First-principles data

crystal	symmetry	system	functional	remark	result
Y-doped tetragonal (P42/nmc) HfO2 with Y on 6.25% of cation sites and compensating vacancies on 1.56% of O sites	-	+1% biaxial strain relative to the polar phase's (001) plane, lowest-energy orientation for this phase, one Hf30Y2O63 SQS cell	HSE06 on r²SCAN+rVV10 geometries	not checked against measurements; the tetragonal cell is distorted, and is tetragonal only on average	energy of the highest filled state with respect to the polar Pca2_1 film's, with the anions as the alignment reference 0.01 eV; ΔEC relative to the polar Pca21 film (aligned at the anions) 0.99 eV
hydroxylated monoclinic HfO2(-111), with 2.3 terminal OH and 2.3 bridging OH per nm²	-	band of the antisymmetric Hf-O stretch of O bonded to two Hf and Ru (mixed with the antisymmetric Hf-O stretch of O bonded to three Hf and Ru; Ru-C stretch of CH bonded to two C and Ru; one mode per cell) at the reacting site after the step O-H* + RuCp2 → O-Ru(C5H5)* + CpH, 1.3 nm² cell	rev-vdW-DF2	not checked against measurements; the product may have lower forms; less sure, as it couples to atoms that were held	infrared intensity per cell for polarization perpendicular to the surface 3.1 km/mol
a-In-Zn-O (cation ratio In:Zn = 2:1)	-	Zn atom (bonded to 4 O at 1.86 to 2.11 Å), melt-quench model no. 6, without defects	HSE06 on r²SCAN geometries	such values missed their lab check; a learned potential made the glass	⁶⁷Zn NQCC (C_Q) -37.6 MHz
a-In-Zn-O (cation ratio In:Zn = 5:1)	-	O atom (bonded to 2 In and 2 Zn at 1.93 to 2.16 Å), melt-quench model no. 7, without defects	HSE06 on r²SCAN geometries	such values missed their lab check; a learned potential made the glass	nuclear quadrupole coupling constant C_Q of ¹⁷O 1.20 MHz
gaseous WPhCl5	-	name: pentachloro(phenyl)tungsten	G0W0@ωB97X-D3(BJ)//ωB97X-D3(BJ)	not checked against measurements	negative of the energy of occupied level 7 relative to vacuum, counted from the highest, degenerate levels grouped 12.5 eV; negative of the energy of occupied level 8 relative to vacuum, counted from the highest, degenerate levels grouped 12.6 eV; negative of the energy of occupied level 9 relative to vacuum, counted from the highest, degenerate levels grouped 12.9 eV; negative of the energy of occupied level 10 relative to vacuum, counted from the highest, degenerate levels grouped 13.1 eV; negative of the energy of occupied level 11 relative to vacuum, counted from the highest, degenerate levels grouped 13.4 eV; negative of the energy of occupied level 12 relative to vacuum, counted from the highest, degenerate levels grouped 13.6 eV
NTi	Fm-3m	Be_N center, chemical potentials bounded by the elemental phases or spontaneous vacancy formation, competing compounds not considered	optB86b-vdW on r²SCAN geometries	not checked against measurements	Be impurity formation energy in the Ti-rich limit, referenced to bulk Be 2.16 eV; Be impurity formation energy in the N-rich limit, referenced to bulk Be 4.67 eV
Ta(NtBu)(NEt2)3 adsorbed on bare Ti(0001)	-	associative (non-dissociative) adsorption at 0.64 nm⁻²	r²SCAN+rVV10	the slab's magnetism is unchecked; the slab's magnetism is probably much exaggerated; at best metastable, as a reacted form is lower in r2SCAN+rVV10	largest adsorption-induced change in C-N bond length 0.057 angstrom
SiHMe3 adsorbed on bare wurtzite ZnO(10-10)	-	coverage 0.75 per nm², reacted: split into SiC3H9 (on O) and H (on Zn), 1 Si-H bond opened	ωB97M-V//r²SCAN+rVV10	not checked against measurements; other products may be lower	E_ads for reactive adsorption from the gas phase (negative if exothermic) -1.86 eV
gaseous GeMeF2	-	name: difluoro(methyl)germanium	binary-encounter-Bethe (BEB) theory on G0W0 levels//ωB97X-D3(BJ)	not checked against measurements	σ_ion (total, electron impact, 10 eV) 0.0232 Å²; σ_ion (total, electron impact, 12 eV) 0.166 Å²; σ_ion (total, electron impact, 15 eV) 0.493 Å²; σ_ion (total, electron impact, 20 eV) 2.09 Å²; σ_ion (total, electron impact, 30 eV) 4.75 Å²; σ_ion (total, electron impact, 50 eV) 7.26 Å²
N dangling bond (backed by two Si) with added F near the interface of nitrided SiO2 on Si0.75Ge0.25(110) strained to Si	-	depth in Si0.75Ge0.25 = 0.2 Å, relative to interface 2	HISS	one site in one model; the defect moves or rebonds away from this site; the site was built around H, so may be tight; a lower structure may be missing; not checked against measurements	passivation reaction energy relative to F2 molecules, with the Fermi level at Si0.75Ge0.25 midgap (negative if exothermic) -0.31 eV; passivation energy E_pass (HF in, 1/2 H2 out, negative = exothermic) at midgap Fermi level of Si0.75Ge0.25 2.74 eV
ordered Hf0.5Zr0.5O2	Pc	(Sc_Hf + V_O) complex, O site, 2 Hf + 1 Zr neighbours at a mean 2.11 Å, net moment 1 μB at charge 0 and 0 μB at charge -1, metastable form at charge -1	r2SCAN meta-GGA	such barriers missed their lab check, and real ones can be far lower	classical electron trapping barrier from configuration-coordinate potential energy curves, defect charge 0 before capture 0.00 eV; Marcus electron-capture barrier, q = 0 0.00 eV
Zn4SeS3	P-43m	Er on Zn's site, an ordered alloy	r²SCAN with HSE06 band edges	a charge may not be stable; the host's gap may be too narrow; the carriers may be the host's own; this method missed its lab check; 4f levels left out	transition level (+/-) above Ev 2.96 eV; transition level (+/-) below Ec 0.07 eV